First-principles data

Ti2TaMo3 (Cmmm, no. 65) by DFT (r2SCAN) => size of the Ta NMR quadrupolar coupling CQ 254 MHz, frequency of the uppermost Ta NQR line 53.7 MHz
Mn2Pd5In (Pbam, no. 55) by DFT (r2SCAN) => plasma energy 4.62 eV, rms Fermi velocity ⟨v_F²⟩^(1/2) 7.45 ×10⁵ m/s, product of resistivity and mean free path 18.6 ×10⁻¹⁶ Ω m², lowest free-carrier plasma energy 4.33 eV, max. plasma freq. 4.83 eV, ρ × λ (best axis) 17.9 ×10⁻¹⁶ Ω m²
TiVS3 (R-3, no. 148) by DFT (r2SCAN) => net magnetic moment μ 0.00 μB per atom
RbCeHgTe3 (Cmcm, no. 63) by r²SCAN+rVV10 => absolute local spin moment on Ce including SOC 1.05 μ_B
Mn4B2S6O25 (P-3, no. 147) by r²SCAN+U => energy above hull (E_hull) 0.0 meV/atom, calculated density 3.10 g/cm³
Ti2O(PO4)2·2H2O (P-1, no. 2) by DFT (r2SCAN) => number of electrons in occupied 2p states per O atom 5.0, occupied O 2p band center relative to the valence band maximum -3.00 eV
MnFe5(PO4)6 (P1, no. 1) by r²SCAN+U => rigidity modulus 42.1 GPa, modulus of elasticity 116 GPa, Poisson coefficient 0.37, calculated density 3.51 g/cm³, inverse volume compressibility 148 GPa, universal anisotropic index 1.9
YAmN2 (R-3m, no. 166) by DFT (r2SCAN) => mean Bader effective charge QB of Y 1.94 e, mean Bader effective charge QB of Am 1.65 e, mean Bader effective charge QB of N -1.79 e
Ag2ClF (Cmce, no. 64) by DFT (r2SCAN) => electron effective mass 0.43 mₑ
CeIr2 (Fd-3m) by DFT (r2SCAN) => mean Bader effective charge QB of Ce 1.47 e, mean Bader effective charge QB of Ir -0.74 e
Fr2LiAsO4 (Cmc21, no. 36) by hybrid DFT (HSE06) => calculated band gap 5.21 eV
Na3Mg2NpS6 (C2/m, no. 12) by DFT (r2SCAN) => average atomic basin volume of sodium from Bader analysis 9.1 Å3, average atomic basin volume of magnesium from Bader analysis 5.8 Å3, average atomic basin volume of neptunium from Bader analysis 17.7 Å3, average atomic basin volume of sulfur from Bader analysis 31.8 Å3
Ba3Mg2In9 (Immm) by DFT (r2SCAN) => g(EF) 0.43 per eV per atom
C20H16ClNO (P-1) by r²SCAN+rVV10 => ΔEf -0.06 eV/atom
Cs3U3NpS8 (R-3m) by r²SCAN+rVV10 => PDOS(EF) of uranium 6d orbitals per eV per atom of U 0.17, PDOS(EF) of uranium 5f orbitals per eV per atom of U 0.78, PDOS(EF) of neptunium 6d orbitals per eV per atom of Np 0.15, PDOS(EF) of neptunium 5f orbitals per eV per atom of Np 0.095, PDOS(EF) of sulfur 3p orbitals per eV per atom of S 0.049
ThPd (Pnma) by DFT (r2SCAN) => real part of the dielectric constant at a wavelength of 633 nm -8.3, absorptive part ε2 of the complex permittivity for 633 nm light 18
Ca3Mg4Ag4 (Immm, no. 71) by DFT (r2SCAN) => PDOS(EF) of calcium 3d orbitals per eV per atom of Ca 0.57, PDOS(EF) of silver 4d orbitals per eV per atom of Ag 0.027
CoRh2Ir (I-4m2, no. 119) by DFT (r2SCAN) => optical absorption per unit volume of a small spherical particle in water between 400 and 700 nm 7.0 μm²/μm³, optical absorption per unit volume of a small spherical particle in water between 700 and 1350 nm 2.0 μm²/μm³
KNa2AcBr6 (R3, no. 146) by r²SCAN+rVV10 => electric field gradient Vzz at K 0.75 ×10²¹ V/m², electric field gradient asymmetry η at the potassium nucleus 0.00, size of the K NMR quadrupolar coupling CQ 1.09 MHz, frequency of the uppermost K NQR line 0.547 MHz, electric field gradient Vzz at Ac 6.60 ×10²¹ V/m², electric field gradient asymmetry η at the actinium nucleus 0.00
Er2RhSi3 (P63/mmc, no. 194) by DFT (r2SCAN) => bare conduction-electron plasma energy Ep 2.92 eV, lowest unscreened intraband plasma energy over electric-field directions 2.84 eV, lowest plasmon energy ħω_pl 16.74 eV, opaque-surface solar absorptance α_sol 48 %, T_vis of a 10 nm film 24 %, hyperbolic bandwidth 0.00 eV
CsYZnTe2Se (Cmcm, no. 63) by r²SCAN+rVV10 shifted to the HSE06 gap => calculated onset energy in excess of the band gap Eg 0.16 eV, direct optical absorption onset E_onset at 10 μm⁻¹ 2.92 eV, α at 589 nm (direct transitions only) 0.00 per μm, ideal solar cell efficiency for a 0.5 μm thick absorber with direct absorption only 16.2 %
K2InVCl6 (P-1, no. 2) by r²SCAN+U+rVV10 => electron effective mass 4.00 mₑ
CsCr5Se8 (C2/m, no. 12) by DFT (r2SCAN) => bulk modulus divided by modulus of rigidity 1.63, longitudinal elastic wave velocity (vl) 4.20 km/s, shear-wave speed cs 2.44 km/s, mean sound speed 2.71 km/s, Debye characteristic temperature 286 K, minimum lattice thermal conductivity κ_min 0.63 W/mK
PbS2O3 (Pbca, no. 61) by r²SCAN+rVV10 => mean Bader effective charge QB of Pb 1.45 e, mean Bader effective charge QB of S 1.35 e, mean Bader effective charge QB of O -1.39 e